Simulation summary

According to DFT-PBEsol, YZrZn6 (space group #187) has a density of states within about 0.4 eV of the Fermi level of 0.439 states/eV per atom.